Relaxed structures from a DFT study of N on O's site near the interface of amorphous Al2O3 on amorphous InGa3Zn2O8

They can include metastable forms and reference structures, such as a clean host or a free molecule. Learned potentials proposed many of the starting structures, and made any amorphous part.

A periodic cell (Al52Ga30In10NO157Zn20, charge +3), relaxed in r2SCAN:
270
Lattice="11 0 0 0 11 0 0 0 25.3497" pbc="T T T"
Ga 8.392 3.802 0.178
O 7.813 9.36 0.301
O 0.346 9.891 0.321
In 2.543 3.853 0.388
Zn 7.236 0.267 0.556
Zn 3.661 0.639 0.702
O 5.598 7.136 0.762
Ga 9.597 9.111 0.907
Ga 5.649 5.209 0.972
O 8.963 5.385 1.101
Ga 3.498 7.292 1.075
O 5.842 3.185 1.227
In 10.977 6.173 1.186
O 1.562 7.678 1.262
O 3.734 5.34 1.378
O 9.047 2.723 1.557
Zn 10.983 2.888 1.645
O 3.071 2.298 1.71
O 0.465 1.012 1.76
O 3.382 10.085 1.813
Zn 1.531 9.642 1.908
O 9.065 10.466 2.201
O 6.308 0.405 2.263
O 0.782 4.499 2.344
O 9.882 7.766 2.29
Zn 8.325 6.384 2.638
Ga 6.054 2.15 2.689
O 6.008 5.425 2.88
O 3.994 7.751 2.882
Ga 10.38 0.36 3.088
Zn 8.747 3.547 3.191
O 7.292 7.918 3.158
Zn 4.277 4.614 3.306
In 7.357 9.96 3.405
Ga 2.82 1.98 3.471
Ga 5.678 7.184 3.468
Ga 3.962 9.878 3.533
O 0.464 9.825 3.621
O 4.628 2.668 3.905
Ga 10.673 8.118 3.913
O 0.926 6.774 4.022
O 7.245 2.533 4.082
Ga 1.169 4.878 4.09
O 8.982 5.17 4.096
O 2.966 0.361 4.217
O 9.969 1.764 4.248
Zn 2.741 7.245 4.368
O 5.539 9.812 4.461
O 1.713 2.942 4.57
O 3.071 5.257 4.713
O 8.525 10.63 5.044
Ga 8.288 1.465 5.245
O 3.125 8.939 5.155
Zn 1.695 10.297 5.15
O 5.366 7.251 5.323
Ga 5.466 2.483 5.591
O 9.982 8.002 5.588
Zn 10.861 2.725 5.713
O 0.455 4.677 5.829
O 5.74 4.322 5.898
In 8.432 4.894 6.012
Ga 4.868 8.918 6.067
O 6.677 1.286 6.331
Zn 4.526 5.917 6.264
O 8.919 2.8 6.5
In 2.394 3.84 6.503
Zn 10.898 6.44 6.507
O 3.971 2.424 6.746
In 8.959 9.414 6.697
O 0.602 10.372 6.686
N 6.521 4.921 6.984
O 4.652 10.472 7.139
O 6.955 9.028 7.285
O 0.925 2.511 7.448
O 1.422 7.207 7.35
O 9.322 5.935 7.495
Ga 6.451 10.822 7.612
Zn 1.484 0.677 7.73
O 3.534 5.189 7.739
Ga 0.825 8.856 7.76
O 4.345 8.008 7.937
O 8.518 0.156 8.107
O 6.475 4.03 8.141
Ga 4.37 1.804 8.418
In 7.934 2.271 8.372
O 10.086 8.943 8.467
Zn 2.786 6.952 8.721
O 6.072 1.253 8.85
Ga 3.872 9.785 8.762
O 3.059 0.652 8.886
Ga 4.886 4.695 8.958
O 2.048 9.36 9.002
In 6.177 7.866 9.064
Ga 0.235 2.797 9.193
Zn 9.232 5.341 9.269
O 9.475 3.38 9.423
O 0.113 0.912 9.604
O 4.29 3.146 9.708
O 5.542 9.775 9.735
O 1.527 3.951 9.825
Ga 9.456 10.993 9.781
O 7.933 7.099 9.866
O 5.077 6.172 9.957
Ga 9.564 7.998 9.971
Zn 1.791 -0.001 10.34
O 10.454 6.457 10.299
O 8.17 1.168 10.532
Zn 6.259 0.37 10.699
O 2.457 6.922 10.721
Ga 2.904 3.232 10.912
O 9.685 9.562 11.001
In 0.918 5.433 11.297
O 3.006 9.848 11.306
O 2.268 1.636 11.493
In 9.123 2.655 11.739
Ga 4.241 6.439 11.702
Zn 7.665 6.344 11.777
O 10.924 3.642 12.042
O 3.409 4.655 12.008
Ga 2.209 8.393 11.998
O 5.197 1.147 12.097
O 8.108 4.516 12.079
O 5.922 7.138 12.218
Zn 3.635 0.167 12.581
O 10.208 1.062 12.806
Ga 0.995 1.43 12.865
O 8.384 7.906 12.889
O 0.567 8.319 12.936
Ga 9.78 9.128 12.879
O 3.422 7.502 13.075
O 0.753 5.657 13.348
Ga 6.116 1.948 13.445
Ga 6.625 8.334 13.503
O 1.917 10.958 13.52
O 7.969 2.171 13.601
O 5.936 3.766 13.639
O 6.501 10.133 13.746
Zn 4.056 4.197 13.766
Al 7.788 4.152 13.809
Al 0.144 4.083 13.863
O 1.35 2.77 13.995
Al 0.717 7.106 14.297
O 9.7 10.046 14.456
Ga 9.396 0.964 14.604
O 9.498 4.058 14.551
O 7.471 5.675 14.742
Al 3.731 7.547 14.906
O 4.176 5.743 15.025
O 5.482 1.421 15.136
O 5.757 7.655 15.066
O 3.407 9.355 15.125
Al 2.025 10.482 15.198
O 2.069 6.881 15.349
O 10.307 7.319 15.283
Al 6.442 10.899 15.316
O 3.274 3.47 15.504
Al 5.863 5.826 15.618
Al 8.753 6.532 15.717
O 10.537 1.939 15.84
Al 1.491 2.539 15.802
O 0.806 4.316 15.804
O 8.043 0.416 15.901
Al 2.505 5.175 15.86
O 2.316 0.988 16.04
Al 9.964 9.019 15.974
O 8.281 8.258 16.09
O 0.694 9.665 16.059
Al 4.778 2.754 16.19
Al 9.829 3.599 16.364
O 5.84 4.166 16.465
O 5.767 9.838 16.521
Al 6.623 8.255 16.739
Al 4.107 9.402 16.777
O 8.138 2.9 16.945
O 9.022 5.215 16.901
O 4.091 7.675 17.005
O 6.729 6.413 17.159
Al 7.361 4.449 17.359
Al 8.028 1.243 17.483
O 2.63 5.32 17.603
O 4.364 1.994 17.684
O 2.937 10.237 17.664
O 1.604 2.606 17.758
Al 1.187 9.646 17.799
Al 2.743 1.067 17.928
O 10.264 9.145 18.119
O 10.384 3.502 18.185
Al 2.93 6.992 18.154
O 6.602 0.649 18.337
O 1.478 7.984 18.263
Al 1.284 4.358 18.38
O 9.434 0.845 18.486
O 6.927 8.574 18.466
O 0.972 0.249 18.593
Al 10.991 1.841 18.552
O 0.211 5.75 18.616
Al 7.336 6.872 18.929
Al 9.547 5.081 18.96
Al 10.835 7.459 18.98
O 7.591 4.81 19.077
O 9.081 6.889 19.082
Al 5.21 1.593 19.224
Al 6.468 10.1 19.389
Al 9.542 10.278 19.359
O 3.473 0.97 19.688
O 4.819 9.378 19.667
O 3.564 6.816 19.773
O 6.051 2.943 20.137
O 2.014 4.251 20.071
O 6.07 6.48 20.114
O 8.048 10.088 20.242
O 0.564 1.929 20.261
Al 1.08 0.178 20.489
Al 6.247 4.732 20.522
O 5.806 0.491 20.64
O 2.197 9.762 20.609
O 9.873 4.717 20.685
O 0.261 7.521 20.707
Al 5.002 7.858 20.653
Al 3.87 10.5 20.679
Al 3.049 5.517 20.826
O 10.531 10.353 20.791
Al 1.435 3.042 21.246
O 4.479 4.635 21.414
Al 6.665 1.847 21.472
Al 0.14 5.836 21.545
Al 1.825 8.159 21.54
O 6.323 8.612 21.678
O 1.897 6.264 21.927
O 3.683 8.187 21.91
Al 7.719 9.564 21.904
O 8.351 2.328 21.964
O 7.293 4.874 22.035
Al 8.968 4.178 22.13
O 1.11 0.422 22.298
O 2.799 2.458 22.276
O 0.543 4.001 22.383
O 4.02 10.93 22.499
Al 10.739 10.175 22.603
Al 4.239 3.409 22.664
O 9.209 9.049 22.739
O 9.907 6.012 22.822
O 7.229 0.074 22.898
O 5.717 2.452 22.857
Al 2.593 0.828 23.052
O 0.944 8.84 23.069
Al 6.683 5.762 23.444
Al 8.566 1.353 23.462
O 5.107 6.379 23.504
Al 4.292 7.888 23.504
Al 5.489 10.764 23.498
Al 9.347 7.464 23.557
O 10.065 0.467 23.916
O 9.371 3.705 23.916
Al 0.126 3.984 24.046
O 7.679 7.103 24.078
O 5.437 9.13 24.201
O 4.146 3.489 24.444
O 2.228 0.56 24.727
O 2.989 7.949 24.704
Al 5.802 2.611 24.753
O 6.724 4.553 24.819
Al 1.174 8.379 24.8
O 5.287 0.817 24.946
O 7.602 1.946 24.85
O 1.028 5.166 24.998
O 10.366 7.719 25.005
O 0.636 2.612 25.073
Al 6.636 8.161 25.079
Al 0.501 0.746 25.227

A periodic cell (Al52Ga30In10NO157Zn20, charge +4, net moment 1 μB), relaxed in r2SCAN:
270
Lattice="11 0 0 0 11 0 0 0 25.3497" pbc="T T T"
Ga 8.457 3.948 0.057
Ga 5.322 5.082 0.243
O 0.334 10.007 0.242
In 2.489 3.866 0.419
O 7.873 9.131 0.387
Zn 3.649 0.766 0.792
Ga 9.615 9.184 0.825
O 6.272 6.653 0.956
Zn 8.035 1.054 1.148
O 9.023 5.436 1.073
O 3.714 5.494 1.129
In 10.978 6.269 1.145
Ga 3.156 7.235 1.069
O 5.845 3.292 1.171
O 1.462 7.891 1.305
O 9.037 2.805 1.446
Zn 0.039 2.956 1.62
O 0.358 1.057 1.767
O 2.99 2.361 1.77
Zn 1.349 10.041 1.906
O 9.069 10.625 2.085
O 9.87 7.893 2.245
O 0.665 4.636 2.339
O 3.116 10.593 2.291
O 6.601 0.781 2.411
O 4.24 7.9 2.454
Zn 8.404 6.572 2.572
Ga 5.798 6.936 2.732
Ga 5.883 2.454 2.795
Zn 8.949 3.703 3.128
Ga 10.233 0.516 3.236
O 7.196 7.974 3.298
In 7.273 10.018 3.281
Ga 3.897 9.435 3.421
Ga 2.789 1.986 3.555
O 0.368 10.001 3.705
O 5.861 5.461 3.819
Ga 10.65 8.251 3.852
O 7.23 2.994 4.024
O 9.845 2.095 4.149
O 4.58 2.194 4.065
Ga 1.133 5.012 4.072
O 8.865 5.366 4.097
O 0.883 6.941 4.063
O 1.67 3.128 4.444
O 5.357 10.046 4.38
O 8.654 10.896 4.761
O 2.771 0.62 4.975
O 3.163 8.749 5.041
Ga 7.945 1.627 5.137
O 2.734 5.473 5.068
Zn 4.537 5.907 5.107
Zn 1.677 10.024 5.181
In 7.257 4.706 5.359
O 9.755 8.115 5.431
Ga 4.633 0.989 5.539
Zn 2.006 7.226 5.655
Zn 10.465 3.01 5.784
O 0.19 4.818 5.753
Zn 9.817 6.189 5.785
Ga 5.031 9.014 5.966
O 6.425 1.048 6.091
O 5.359 7.262 6.173
O 8.509 2.915 6.41
In 2.318 3.837 6.363
O 5.242 4.487 6.547
In 9.083 9.755 6.512
O 3.657 2.208 6.839
O 7.015 9.27 6.77
O 8.2 5.839 6.924
O 0.772 10.285 6.886
Zn 1.966 0.864 7.009
O 4.599 10.449 7.075
O 0.831 2.493 7.219
Zn 6.992 7.35 7.238
O 1.483 7.395 7.484
N 4.798 4.913 7.712
O 3.455 5.147 7.713
Ga 6.471 10.836 7.685
O 8.443 0.26 8.047
Ga 0.696 8.894 8.139
O 9.845 8.82 8.277
In 7.909 2.473 8.409
Ga 4.246 1.884 8.526
O 6.008 1.455 8.702
O 3.003 0.499 8.835
Zn 2.804 6.776 8.763
O 4.156 8.138 8.796
Ga 0.164 2.803 8.93
Zn 8.522 5.376 8.916
O 9.572 3.615 9.145
Ga 3.992 9.918 9.129
O 7.445 7.389 9.194
O 7.051 4.157 9.307
O 5.882 10.05 9.549
O 10.869 1.073 9.6
Ga 5.353 4.512 9.589
Ga 9.319 0.075 9.736
O 1.383 3.955 9.736
Ga 9.072 8.094 9.775
O 4.143 3.125 9.866
O 1.142 9.292 9.896
Zn 1.511 0.163 10.104
In 5.701 7.946 10.242
O 9.619 6.414 10.329
O 4.74 5.974 10.433
O 8.119 1.345 10.454
Zn 6.281 0.646 10.619
O 1.981 6.694 10.636
Ga 2.596 3.188 10.914
O 9.279 9.596 10.887
O 3.462 9.675 11.022
In 0.263 5.351 11.052
O 2.193 1.476 11.392
Ga 2.024 8.501 11.473
In 9.164 2.575 11.748
Ga 3.437 6.078 11.72
O 10.967 3.481 12.01
O 5.222 1.121 12.108
Zn 8.099 6.352 12.052
O 6.402 7.47 12.075
O 3.092 4.36 12.236
O 8.269 4.477 12.173
Zn 3.66 0.066 12.377
O 10.234 0.802 12.699
Ga 1.002 1.252 12.836
O 3.369 7.534 12.786
O 0.598 8.407 12.752
Ga 9.897 9.332 12.761
O 0.513 5.662 13.128
O 8.694 7.934 13.081
O 2.02 10.801 13.403
Ga 6.225 1.764 13.479
O 8.084 2.045 13.631
O 6.067 3.611 13.592
Ga 6.92 8.461 13.559
Zn 4.227 4.024 13.746
Al 0.216 4.035 13.822
Al 7.869 4.045 13.847
O 6.691 10.248 13.815
O 1.333 2.613 13.947
Al 0.725 7.11 14.069
O 9.795 10.039 14.476
O 9.574 3.95 14.555
Al 3.767 7.487 14.594
Ga 9.443 0.897 14.652
O 7.56 5.616 14.714
O 4.287 5.717 14.839
O 5.884 7.65 14.969
O 3.492 9.24 15.025
O 2.135 6.779 15.055
Al 2.118 10.384 15.118
O 5.574 1.391 15.2
O 10.447 7.267 15.254
Al 6.532 10.896 15.43
O 3.347 3.421 15.463
Al 5.931 5.838 15.56
Al 1.561 2.466 15.747
O 0.901 4.271 15.658
Al 2.561 5.141 15.748
Al 8.887 6.477 15.651
O 10.603 1.867 15.87
Al 10.071 8.948 15.913
O 8.138 0.353 15.997
O 2.389 0.901 15.964
O 0.798 9.582 16.022
O 8.387 8.194 16.052
Al 4.84 2.732 16.199
Al 9.893 3.534 16.352
O 5.893 4.162 16.423
O 5.822 9.761 16.531
Al 6.728 8.204 16.703
Al 4.167 9.249 16.678
O 8.196 2.862 16.93
O 9.127 5.173 16.863
O 4.197 7.549 16.979
O 6.82 6.372 17.123
Al 7.44 4.438 17.295
Al 8.117 1.224 17.537
O 2.655 5.279 17.503
O 3.035 10.127 17.59
O 4.405 1.941 17.672
O 1.678 2.542 17.694
Al 1.267 9.557 17.762
Al 2.806 0.958 17.867
Al 3.028 6.915 18.122
O 10.363 9.084 18.148
O 10.465 3.444 18.173
O 1.554 7.884 18.228
O 6.667 0.608 18.353
Al 1.424 4.272 18.395
O 7.056 8.534 18.427
O 1.089 0.18 18.545
O 9.511 0.797 18.539
Al 0.087 1.77 18.526
O 0.342 5.632 18.81
Al 7.437 6.827 18.879
O 7.674 4.708 19.032
Al 9.633 4.984 18.996
Al 10.928 7.391 18.997
O 9.179 6.79 19.062
Al 5.228 1.52 19.203
Al 6.554 10.036 19.343
Al 9.605 10.205 19.384
O 3.518 0.858 19.67
O 3.67 6.734 19.734
O 4.962 9.277 19.747
O 2.249 4.11 20.033
O 6.154 6.399 20.028
O 6.035 2.877 20.135
O 0.702 1.876 20.223
O 8.09 9.992 20.283
Al 6.327 4.66 20.422
Al 1.236 0.116 20.452
O 5.806 0.415 20.637
O 2.335 9.67 20.633
O 0.304 7.495 20.729
Al 5.093 7.739 20.665
Al 4.011 10.437 20.726
O 9.871 4.64 20.764
Al 3.16 5.452 20.799
O 10.65 10.336 20.762
Al 1.602 2.943 21.243
Al 6.602 1.766 21.475
O 4.607 4.681 21.508
Al 0.252 5.753 21.495
Al 1.904 8.09 21.549
O 1.994 6.213 21.843
O 6.433 8.306 21.796
O 8.316 2.13 21.94
O 7.359 4.781 21.913
Al 7.744 9.406 21.936
Al 8.912 3.87 22.035
O 3.803 7.999 21.965
O 1.248 0.394 22.27
O 2.959 2.382 22.304
O 0.744 3.976 22.322
Al 10.83 10.171 22.553
O 4.128 10.773 22.597
Al 4.327 3.407 22.704
O 9.308 9.007 22.7
O 5.744 2.382 22.889
O 10.365 6.009 23.007
O 1.021 8.847 23.044
O 7.208 10.882 22.954
Al 2.717 0.755 23.088
Al 6.812 5.709 23.3
Al 8.505 1.12 23.44
Al 9.535 7.433 23.512
Al 4.355 7.82 23.591
Al 5.545 10.628 23.731
O 10.111 0.465 23.827
O 9.407 3.776 23.788
Al 0.128 4.308 23.903
O 5.251 6.31 23.896
O 7.857 6.976 23.938
O 5.522 8.952 24.376
O 4.248 3.656 24.488
O 6.824 4.392 24.564
O 2.976 7.975 24.707
O 2.236 0.638 24.762
O 7.665 1.872 24.799
Al 5.907 2.496 24.773
Al 1.175 8.492 24.789
O 5.181 0.833 24.985
O 0.601 2.762 25.028
O 1.121 5.286 25.013
O 10.44 7.786 24.995
Al 0.484 0.882 25.145
Al 6.835 7.924 25.097

A periodic cell (Al52Ga30In10NO157Zn20, charge +4, net moment 1 μB), relaxed in r2SCAN:
270
Lattice="11 0 0 0 11 0 0 0 25.3497" pbc="T T T"
Ga 8.507 3.924 0.013
O 0.38 9.979 0.195
Ga 5.364 5.064 0.26
In 2.531 3.867 0.418
O 7.884 9.053 0.486
Zn 3.67 0.806 0.815
Ga 9.664 9.155 0.801
O 9.088 5.4 1.047
O 6.316 6.611 0.99
Zn 8.108 1.073 1.125
O 3.752 5.487 1.129
Ga 3.205 7.232 1.058
O 5.861 3.279 1.157
In 0.042 6.242 1.169
O 1.506 7.874 1.289
O 9.149 2.777 1.357
Zn 0.162 2.928 1.62
O 0.433 1.023 1.684
O 3.007 2.391 1.836
Zn 1.426 10.009 1.849
O 9.142 10.617 2.024
O 9.943 7.886 2.238
O 3.176 10.575 2.257
O 6.658 0.757 2.357
O 0.753 4.618 2.381
O 4.287 7.889 2.439
Zn 8.442 6.591 2.482
Ga 5.952 2.425 2.77
Ga 5.818 6.906 2.773
Zn 9.116 3.726 3.01
Ga 10.333 0.483 3.156
In 7.346 9.962 3.158
O 7.255 7.919 3.308
Ga 3.985 9.45 3.382
Ga 2.87 2.082 3.646
O 0.455 9.992 3.661
Ga 10.741 8.243 3.836
O 7.383 2.984 3.873
O 5.892 5.476 3.9
O 10.006 2.081 4.007
O 9.072 5.397 3.986
O 4.688 2.212 4.094
Ga 1.262 5.04 4.12
O 0.998 6.952 4.054
O 5.488 9.982 4.301
O 1.752 3.191 4.581
O 8.694 10.893 4.691
O 2.825 0.7 5.011
Ga 8.042 1.631 5.012
O 3.228 8.832 5.019
In 7.499 4.734 5.17
O 2.854 5.51 5.182
Zn 1.735 10.097 5.163
Zn 4.682 5.812 5.359
O 9.823 8.161 5.404
Ga 4.715 1.113 5.647
Zn 10.672 2.987 5.625
Zn 2.145 7.296 5.632
O 0.281 4.867 5.796
Zn 9.976 6.268 5.824
Ga 5.086 9.06 5.913
O 6.567 1.187 6.168
O 8.739 2.891 6.227
O 5.328 7.312 6.302
O 5.822 4.296 6.444
In 9.063 9.782 6.465
In 2.292 4.013 6.605
O 7.02 9.277 6.772
O 0.747 10.403 6.835
O 3.695 2.31 6.902
O 8.319 5.893 6.861
O 4.661 10.568 6.945
Zn 1.977 0.97 6.96
Zn 7.029 7.332 7.197
O 0.803 2.551 7.286
O 1.361 7.514 7.373
N 6.301 3.908 7.595
Ga 6.412 10.765 7.768
In 7.799 2.329 8.038
O 3.267 5.221 7.995
O 8.383 0.227 8.089
Ga 0.648 9.019 8.081
O 9.807 8.874 8.263
Ga 4.22 1.853 8.588
O 6.256 4.859 8.583
Zn 2.56 6.878 8.726
O 2.98 0.462 8.832
O 5.97 1.406 8.8
Zn 8.506 5.429 8.801
Ga 10.918 2.874 8.895
O 4.011 8.156 8.864
O 9.205 3.578 9.062
Ga 4.497 4.797 9.243
O 7.439 7.388 9.166
Ga 3.856 9.891 9.338
O 10.724 1.157 9.625
O 5.788 10.006 9.579
Ga 9.218 0.096 9.801
O 1.135 3.987 9.759
Ga 9.059 8.105 9.756
O 1.157 9.361 9.844
O 3.949 3.14 9.858
Zn 1.389 0.257 10.038
In 5.66 7.872 10.185
O 9.567 6.399 10.274
O 8.024 1.292 10.563
O 4.688 5.983 10.576
Zn 6.216 0.611 10.682
O 1.868 6.752 10.673
Ga 2.386 3.205 10.915
O 9.267 9.575 10.905
In 0.172 5.409 11.126
O 3.38 9.696 11.158
O 2.071 1.478 11.393
Ga 1.934 8.54 11.516
In 9.081 2.557 11.782
Ga 3.316 6.118 11.77
O 10.866 3.509 12.043
O 5.135 1.13 12.145
Zn 7.967 6.344 12.075
O 6.349 7.522 12.055
O 2.942 4.377 12.225
O 8.168 4.473 12.16
Zn 3.582 0.104 12.471
O 10.153 0.82 12.743
O 0.518 8.409 12.778
Ga 9.814 9.301 12.798
Ga 0.919 1.248 12.864
O 3.252 7.549 12.854
O 8.624 7.903 13.115
O 0.465 5.676 13.182
O 1.933 10.808 13.438
Ga 6.153 1.781 13.501
O 5.985 3.622 13.629
Ga 6.85 8.473 13.564
O 8.008 2.066 13.666
Zn 4.138 4.032 13.703
Al 0.156 4.039 13.847
O 6.654 10.259 13.827
Al 7.8 4.045 13.856
O 1.281 2.621 13.953
Al 0.691 7.127 14.114
O 9.745 10.032 14.498
O 9.512 3.96 14.565
Al 3.715 7.497 14.645
Ga 9.393 0.897 14.666
O 7.505 5.621 14.714
O 4.229 5.714 14.838
O 5.828 7.65 14.972
O 3.449 9.264 15.04
O 2.084 6.791 15.118
Al 2.065 10.393 15.147
O 5.524 1.387 15.222
O 10.403 7.276 15.284
Al 6.496 10.902 15.444
O 3.297 3.419 15.459
Al 5.876 5.831 15.56
Al 8.839 6.481 15.649
O 0.853 4.27 15.676
Al 1.515 2.47 15.755
Al 2.521 5.138 15.755
O 10.558 1.872 15.872
Al 10.022 8.952 15.946
O 8.102 0.355 16.013
O 2.347 0.91 15.982
O 0.752 9.587 16.044
O 8.339 8.194 16.063
Al 4.792 2.741 16.201
Al 9.845 3.535 16.362
O 5.846 4.166 16.436
O 5.79 9.762 16.541
Al 6.684 8.2 16.713
Al 4.132 9.268 16.687
O 8.15 2.864 16.939
O 9.082 5.176 16.863
O 4.153 7.56 16.958
O 6.772 6.372 17.129
Al 7.398 4.442 17.301
O 2.641 5.275 17.507
Al 8.088 1.228 17.551
O 3 10.134 17.606
O 4.367 1.949 17.682
O 1.641 2.546 17.707
Al 1.235 9.559 17.78
Al 2.772 0.966 17.879
Al 3 6.916 18.117
O 10.417 3.438 18.179
O 1.528 7.885 18.234
O 10.332 9.085 18.159
O 6.638 0.606 18.357
Al 1.413 4.274 18.399
O 7.032 8.532 18.435
Al 0.056 1.777 18.549
O 1.058 0.184 18.559
O 9.482 0.8 18.555
O 0.324 5.626 18.803
Al 7.419 6.826 18.88
O 7.652 4.711 19.036
Al 9.612 4.979 18.993
Al 10.906 7.384 19.001
O 9.161 6.786 19.063
Al 5.203 1.52 19.206
Al 6.54 10.037 19.352
Al 9.591 10.209 19.4
O 3.494 0.857 19.684
O 3.665 6.735 19.72
O 4.95 9.276 19.749
O 2.257 4.106 20.023
O 6.146 6.399 20.038
O 6.021 2.876 20.131
O 0.691 1.877 20.239
O 8.077 9.985 20.294
Al 6.319 4.659 20.427
Al 1.231 0.115 20.463
O 5.792 0.414 20.639
O 2.327 9.662 20.63
O 0.291 7.486 20.728
Al 5.088 7.738 20.664
Al 4.002 10.431 20.732
O 9.873 4.633 20.757
Al 3.164 5.452 20.789
O 10.642 10.339 20.775
Al 1.62 2.941 21.237
Al 6.6 1.764 21.463
O 4.608 4.684 21.508
Al 0.256 5.742 21.489
Al 1.903 8.08 21.54
O 1.997 6.213 21.826
O 6.425 8.301 21.808
O 8.317 2.116 21.916
O 7.366 4.772 21.909
Al 7.744 9.392 21.948
Al 8.918 3.854 22.018
O 3.807 7.989 21.962
O 1.263 0.38 22.283
O 2.975 2.374 22.296
O 0.774 3.986 22.307
Al 10.838 10.157 22.562
O 4.139 10.757 22.601
Al 4.337 3.405 22.701
O 9.312 8.995 22.712
O 5.755 2.381 22.88
O 10.38 5.994 23.007
O 1.027 8.823 23.031
O 7.219 10.869 22.962
Al 2.739 0.752 23.089
Al 6.835 5.704 23.3
Al 8.519 1.114 23.422
Al 9.557 7.417 23.513
Al 4.389 7.822 23.58
Al 5.555 10.623 23.741
O 10.121 0.458 23.822
O 9.446 3.744 23.751
Al 0.163 4.3 23.894
O 5.288 6.319 23.914
O 7.878 6.97 23.944
O 5.551 8.947 24.392
O 4.272 3.654 24.483
O 6.859 4.386 24.558
O 3.007 7.963 24.691
O 2.28 0.647 24.765
O 7.681 1.872 24.776
Al 5.929 2.489 24.761
Al 1.205 8.459 24.77
O 5.191 0.838 24.982
O 0.661 2.765 24.998
O 1.154 5.283 25.01
O 10.466 7.757 24.994
Al 0.522 0.872 25.122
Al 6.843 7.889 25.116
